Calculations on the reaction Mo(PhEt)2* → Mo(cyclo[C(CHCH3)CHCHCHCHCH])(PhEt)* + H* on Mo(321) (PhEt: ethylbenzene) with harmonic transition-state theory on RPBE//rev-vdW-DF2 (remark: close to its periodic image, so may depend on the cell's size) yield a log10(k_rev/s⁻¹) at 300 °C, per site at unit coverages of 5.7.